Computed values

[r2SCAN ΔSCF on r2SCAN+rVV10 geometries] bare RuAl(110), Cl atom (bonded to Si; one of 2 alike) of intact adsorbed SiCl4, coverage 1.00 per nm² (remark: its lab check passed, but had no case like this; at best metastable, as a reacted form is lower; a charge-transfer final state, so the main line may lie higher): core-level Cl 2p3/2 binding energy (from the Fermi level, calibrated to one measured line) = 200.88 eV
[GGA-PBEsol] tetragonal Al3Hf (I4/mmm), random vacancies on the Hf sublattice, tetragonal D022, Hf-site defect fraction 25%, equivalent to 6.2 in every 100 lattice sites: density of states at the Fermi level = 0.38 states/(eV atom)
[PBEsol on rescaled r2SCAN geometries] Al3Sc (Pm-3m), F trapped at a vacancy of Al, F next to 1 Al and 2 Sc, including the vacancy's formation, F taken from HF with release of H2, removed Al referred to the pure element (remark: not checked against measurements): solution energy (without zero-point energy) = 1.32 eV, solution energy (with zero-point energy from r2SCAN) = 1.25 eV
[r2SCAN+rVV10] vacuum-separated ZrO2 (101) slab containing 8 cation planes and constructed from the nonpolar orthorhombic structure (space group Pbcn), Miller indices referred to a 5.0 × 5.6 × 5.2 Å cell, 2 H2O adsorbed per 41 Å² surface cell on each side (remark: not checked against measurements; the Pbcn crystal isn't quite a minimum; it may have no barrier to the lower form; sensitive to the arrangement of H; only metastable): magnitude of the difference between its faces' vacuum levels = 0.00 eV
[HSE06 (relaxed in HSE06)] self-localized holes in the peroxide configuration (q = +2) in an amorphous In-Ga-O network with 1 In to every 1 Ga, on atoms at most a few Å from an O site at the VB maximum, starting bond distances to Ga/Ga/In = 1.82/1.88/2.26 Å (remark: a learned potential made the glass; not checked against measurements, and a related check on crystals missed; one site in one model): effective correlation energy U = -0.50 eV
[PBEsol on HSE06 geometries] sinoite (disilicon dinitride oxide), defect pair of H at an interstitial site and Al incorporated on the Si sublattice, charge +1, spin 1/2, about C1 symmetry, nucleus: Si with 1 O at 1.61 Å and 3 N at 1.70 to 1.77 Å, 1.77 Å from the atom with the most spin: net spin on the atom (in its Voronoi cell) = 0.000 electrons
[r2SCAN ΔSCF on HSE06 geometries] nitrided SiO2 on Si(001), Si atom (bonded to 1 F at 1.66 Å, 1 N at 1.73 Å and 2 Si at 2.33 to 2.37 Å; bonded to the added F; 1.3 Å into the Si from the interface) at a regular Si-Si bond with added 2 F (charge 0; 1.3 Å into the Si from the interface) in a stack (remark: atoms' shifts narrowly missed their lab check; one small model of the interface; the frozen core made Si's shifts 12% too large in test molecules): core-level Si 2p binding-energy shift (relative to the same atom without the defect) = 1.08 eV
[PBE0-D3(BJ)/SMD//B3LYP-D4] aqueous Si-O scission with NH2O⁻ as the etching species (SiF3-OSiH3 cluster for SiO2), associative pathway, 3 additional explicit waters, etchant concentration 1 mol/L (remark: this method missed its lab check): Gibbs energy barrier at 25 °C (largest rise from the reactants or any minimum reached first) = 55.3 kJ/mol, log10 of the Eyring rate per bond in s⁻¹ (25 °C, 1 mol/L of etchant) = 3.1
[rev-vdW-DF2] an adlayer of CH3 on Si-terminated MnP-type RhSi(011) (axes b < a < c), 1.58 nm² cell (remark: a forced packing, past saturation): work function (11.4 per nm²) = 4.18 eV, mean Bader charge per adsorbate (11.4 per nm²) = -0.41 e
[r2SCAN+rVV10] methylated amorphous SiO2 with 2.8 Si-CH3/nm² and 1.4 OH/nm² (model of SiOCH), full inhibitor layer of (diethylamino)trimethylsilane (bound by SiMe3(NEt2) + H* → SiC3H9* + C4H11N), supercell area 1.45 nm², surface density 0.7 molecules per nm² (remark: another form might fill its gaps; one patch of a glass that a learned potential made; the slab may have a lower form): highest occupied level of the slab (relative to vacuum) = -7.04 eV, lowest unoccupied level of the slab (relative to vacuum) = -1.20 eV
[RPBE//rev-vdW-DF2] CH3CH2C* dissociation to CH3CHC* + H* at the (0001) surface of ruthenium: activation barrier from the adsorbed reactant = 0.55 eV
[r2SCAN+rVV10] polar o-HfO2 with 9.38% of the cations replaced by Be and 4.69% of the O sites left vacant as compensation, no applied stress, one quasirandom Hf29Be3O61 supercell, single-domain homogeneous reversal, Pbcm-mediated, O crossing from one side of the cation planes to the other (remark: the polar phase is strongly distorted; a more distorted form of the stress-free polar phase is lower; includes an atom's hop to another site): mean travel of the anions relative to the cations = 0.797 Å, effective charge of an anion over its travel = -2.01 e
[r2SCAN+rVV10 with HSE06 band edges] In3AlAs4 (P-43m), Ga on In's site, an ordered alloy: only stable charge = 0.00 e
[HSE06 on r2SCAN geometries] a-InGaZnO4, In atom (bonded to 5 O; 2.99 Å from the defect) at an O vacancy (charge +2; the missing O was bonded to 1 In, 1 Ga and 2 Zn; nearest metals Zn at 1.9 Å, Ga at 2.1 Å, Zn at 2.5 Å, In at 3.0 Å and Ga at 3.1 Å) (remark: such values missed their lab check, which had only other elements; a learned potential made the glass): quadrupole coupling C_Q of ¹¹⁵In = -156 MHz
[r2SCAN+rVV10//rev-vdW-DF2] Ti(CH3NCH2) adsorbed on Al-terminated Al3Ti(110) (remark: the same calculation in rev-vdW-DF2 missed its lab check): formation energy (against Ti(s), CH4(g), NH3(g) and H2(g)) = 1.38 eV
[RPBE on r2SCAN+rVV10 geometries] a shorted capacitor of wurtzite Zn0.67Mg0.33O (0001) between Ir(111) electrodes, 8 cation planes thick, ordered alloy with zigzag chains of the rarer cation, fcc Ir strained to fit the film, abrupt single-domain model (remark: the same calculation in HSE06 missed its lab check; a band edge is near the Fermi level in r2SCAN+rVV10, so carriers may spill into the film): electron barrier (interface that the polarization points away from) = -0.08 eV, electron barrier (interface that the polarization points toward) = 0.81 eV, hole barrier (interface that the polarization points away from) = 1.90 eV, hole barrier (interface that the polarization points toward) = 1.02 eV